Simulation summary

formula	symmetry	case	functional	result
monoclinic Hf₃TiW₄As₈	Cm, monoclinic	-	MGGAC	mean density of states in a window of roughly ±0.4 eV centred on EF 0.359 states/eV per atom
orthorhombic Co₅Ge₃	Cmmm, orthorhombic	neutral antisite cobalt on the germanium sublattice (10-fold site), cell size N_atoms = 32	GGA-PBEsol	mean density of states in a window of roughly ±0.4 eV centred on EF 0.884 states/eV per atom; spin polarisation in the vicinity of the Fermi level -21.41 %; net magnetic moment of the simulation cell (spin only) 9.51 μB; largest on-site spin moment 1.864 μB
YPdZnGe2	I-4m2	-	r2SCAN-L	mean density of states in a window of roughly ±0.4 eV centred on EF 0.223 states/eV per atom
Zr20AlSn11	Amm2	-	rVV10	mean density of states in a window of roughly ±0.4 eV centred on EF 0.654 states/eV per atom